crystal & case & functional & remark & result \\
\hline
Hf$_{0.5}$Zr$_{0.5}$O$_{2}$:Ba (Pca2₁, 3.12% cation-site substitution, 1.56% of O sites vacant for charge balance) & (111) film, -3% biaxial strain, Zr$_{16}$Hf$_{15}$BaO$_{63}$ SQS cell, single domain, axis 1 = long axis, axis 3 ∥ P (fluorite reference) & LDA & not checked against measurements & piezoelectric modulus d$_{33}$,f of a laterally clamped film along the surface normal -4.50 pm/V \\
vapor-phase ligand metathesis of CuCl with AlH(CH$_{3}$)$_{2}$ giving CuH and Al(CH$_{3}$)$_{2}$Cl & - & ωB97X-D3(BJ) & - & length of the reacting Cu–Cl bond in the first reactant 2.08 Å; MBO of the reacting Cu–Cl bond in reactant 1 0.94; Hirshfeld partial charge on the Cu atom of the first reactant 0.42 e; Al–H bond length (reacting bond, second reactant) 1.59 Å; BO_Mayer(Al–H) of the reacting bond in reactant 2 0.94; Al Hirshfeld charge (reactant 2) 0.55 e \\